- SrRuTeO6 (#149), -0.8% uniaxial strain along [0001]: PBEsol+DMFT largest lasting moment of a d shell in the paramagnet 1.725 μB, largest instantaneous moment of a d shell 2.077 μB
- Mg5Ni (#123): PBEsol+DMFT largest lasting moment of a d shell in the paramagnet 0.045 μB, largest instantaneous moment of a d shell 0.810 μB, mass enhancement of the quasiparticles 1.063
- CuCoZnGa (#216): PBEsol+DMFT largest lasting moment of a d shell in the paramagnet 0.385 μB, largest instantaneous moment of a d shell 1.386 μB, mass enhancement of the quasiparticles 1.585
- SrMn2Bi2 (#164): PBEsol+DMFT (remark: not the ground state) largest lasting moment of a d shell in the paramagnet 4.048 μB, largest instantaneous moment of a d shell 4.112 μB
- Ti2CrMn2Fe (#12): PBEsol+DMFT largest lasting moment of a d shell in the paramagnet 0.822 μB, largest instantaneous moment of a d shell 2.225 μB, mass enhancement of the quasiparticles 1.752
- iron dicarbide (#71): PBEsol+DMFT largest lasting moment of a d shell in the paramagnet 0.095 μB, largest instantaneous moment of a d shell 1.519 μB, mass enhancement of the quasiparticles 1.214
- Cu3Au-type MnPt3, -1.6% biaxial strain in the (110) plane: PBEsol+DMFT largest lasting moment of a d shell in the paramagnet 3.917 μB, largest instantaneous moment of a d shell 4.029 μB
- LaNi2In (R-3m): PBEsol+DMFT largest lasting moment of a d shell in the paramagnet 0.070 μB, largest instantaneous moment of a d shell 0.990 μB, mass enhancement of the quasiparticles 1.258